{"formula": "B4 MgSe", "xc": "DFT-r2SCAN", "ρ [g/cm³]": 3.274, "average nearest-neighbour interatomic distance [angstrom]": 2.570, "lattice parameter a [angstrom]": 4.216, "unit-cell edge length c [angstrom]": 6.806, "average Se-site bond length (4 nearest neighbors) [angstrom]": 2.572, "expt.": "a = 4.145, c = 6.723 Å (hexagonal); MgSe (cubic): density 4.2 g/cm³"}
{"formula": "TiN", "case": "(110) biaxial strain, ε = -0.75%", "xc": "DFT-PBE", "ρ [g/cm³]": 5.414, "average nearest-neighbour interatomic distance [angstrom]": 2.109, "shortest N–X distance (X in the first shell) [angstrom]": 2.109, "maximum distance from N to its first-shell neighbors [angstrom]": 2.121, "strain component in the direction normal to (110) [%]": 0.444, "expt.": "unstrained TiN (face-centred cubic, Fm-3m): density 5.43 g/cm³"}
{"formula": "InP", "case": "[001] axis strained uniaxially by +2.4%", "xc": "DFT-PBEsol", "ρ [g/cm³]": 4.728, "average nearest-neighbour interatomic distance [angstrom]": 2.553, "shortest P–X distance (X in the first shell) [angstrom]": 2.553, "maximum distance from P to its first-shell neighbors [angstrom]": 2.553, "⟨ε_⊥⟩ [%]": -0.835, "expt.": "unstrained InP (F-43m): density 4.8 g/cm³ (given as specific gravity)"}
{"formula": "InAlO3", "sg": "Cm", "xc": "DFT-PBEsol", "ρ [g/cm³]": 5.689, "average nearest-neighbour interatomic distance [angstrom]": 1.896, "lattice parameter a [angstrom]": 12.05, "lattice parameter b [angstrom]": 3.133, "unit-cell edge length c [angstrom]": 5.906, "cell angle beta (conventional cell) [°]": 96.25}